r2SCAN run on ε-Ti2N in P42/mnm finished: electronic density of states near the Fermi level (within about 0.4 eV) = 0.469 states/eV per atom
PBEsol run on AgBSe2, neutral Ag vacancy in a sheet, 32-atom cell, from the pure elements finished: formation energy = 0.86 eV
r2SCAN run on BeNaKGeCl6 in R3 finished: bulk modulus K = 15 GPa
HISS run on BiSbTe3 in Pmn21, two-dimensional structure, 2 layers finished: E_vac − E_CBM = 4.08 eV
HSE06 run on SnAuScS2Se(010) surface in Cmcm, 14.0 Å film finished: average nearest-neighbor distance ⟨d_NN⟩ = 2.497 Å, vertical distance between the film's topmost and bottommost nuclei = 12.51 Å, minimum nearest-neighbour distance = 2.322 Å
HSE06 run on SrSbAsO6 in P312, Cu_i⁰ center, 27-atom cell finished: calculated largest eigenvalue gap in the neighborhood of the Fermi level = 2.952 eV, calculated occupied-unoccupied gap = 0.000 eV
r²SCAN+D3(BJ) run on WZ InP, Te_In center, 1 in 24 finished: net spin magnetic moment per cell = 1 Bohr magnetons, largest on-site spin moment = 0.268 Bohr magnetons
LDA run on Rh2Ta in Cmcm (remark: doubtful: it includes the strain energy of another functional's geometry) finished: E_form = -0.54 eV atom⁻¹
vdW-DF-cx run on LaAuSi in P-6m2, Sr substituting for La, 1 in 8 (remark: doubtful: it includes the strain energy of another functional's geometry) finished: substitutional energy = 0.46 eV
HSE06 run on rock-salt NbC in Fm-3m, Mg substituting for Nb, 1 in 16 finished: electronic density of states near the Fermi level (within about 0.4 eV) = 0.307 states/eV per atom
r²SCAN+SOC run on SnRh6W in P4/mmm, V_W⁰ center, 32-atom cell finished: electronic density of states near the Fermi level (within about 0.4 eV) = 0.825 states/eV per atom
r2SCAN run on Y2SiS in I41/amd, (100) surface, 11.2 Å film finished: electronic density of states near the Fermi level (within about 0.2 eV) = 0.179 states/eV per atom